bulk NiCl2 [R-3m], etch reaction NiCl2(s) + PMe3(g) → NiCl2(PMe3)(g) by ωB97M-V//r2SCAN+rVV10 (remark: only r2SCAN+rVV10 has a lab check's verdict; a structure isn't fully relaxed; another spin state is close in energy) → overall reaction energy per atom removed 1.30 eV
(100) surface of β-ZrF₄, reaction Zr* + 4 F* + 3 HCOOH(g) → Zr vacancy + ZrF(HCOO)3(g) + 3 HF(g) at a top Zr atom (originally bonded to 6 F), lateral cell area of 1.54 nm² by r2SCAN+rVV10 (remark: this method missed its lab check on which materials etch) → overall reaction energy per atom removed 3.94 eV
SnF₄(001) surface, reaction Sn* + 4 F* + 2 Sn(acac)2(g) → Sn vacancy + SnF2(acac)2(g) + 2 SnF(acac)(g) at a top Sn atom (originally bonded to 6 F), lateral cell area of 1.65 nm² by HSE06-D3(BJ)//r2SCAN+rVV10 (remark: r2SCAN+rVV10 missed its lab check on which materials etch) → overall reaction energy per atom removed 2.65 eV
non-crystalline AlF₃, reaction Al* + 3 F* + Zn(C2H5)2(g) → Al vacancy + AlF2(C2H5)(g) + ZnF(C2H5)(g) at a top Al atom (originally bonded to 5 F), lateral cell area of 1.39 nm² by ωB97M-V//r2SCAN+rVV10 (remark: r2SCAN+rVV10 missed its lab check on which materials etch; one site of one small amorphous model) → overall reaction energy per atom removed 4.73 eV